GGA-PBEsol run on MgCd3HgO5 in P1 finished: Debye temperature ΘD from the average sound velocity = 214.7 K
r²SCAN run on RuIr7 in Fm-3m finished: volume per atom = 14.1 Å^3/atom